Pt2GeO6 (C2/m) by r²SCAN+rVV10 => bulk over shear modulus 1.62, longitudinal sound speed 4.32 km/s, transverse sound speed 2.51 km/s, mean sound speed 2.79 km/s, Debye temperature 369 K, minimum lattice thermal conductivity 1.0 W/(m K)